Simulation summary

We ran r2SCAN on ZrCSi2Te8 (P3m1) (remark: doubtful: it includes the strain energy of another functional's geometry) and found that its ΔH_f is 0.52 eV atom⁻¹.

We ran rev-vdW-DF2 on As4 Cr3 Ru1 (P2/m, monoclinic) (remark: doubtful: it includes the strain energy of another functional's geometry) and found that its ΔH_f is -0.10 eV atom⁻¹.

When Pb3Ge7 (R3m) is calculated with PBEsol, the ΔH_f is 0.23 eV atom⁻¹.

We ran PW91 on PbB2GeO6 (R-3) (remark: doubtful: it includes the strain energy of another functional's geometry) and found that its ΔH_f is -1.96 eV atom⁻¹.